Computed values

CaAlSb (I4/mmm, #139), with the lattice vectors of CaMgSb
functional: LDA
density of states within about 0.2 eV of the Fermi level: 0.521 states/eV per atom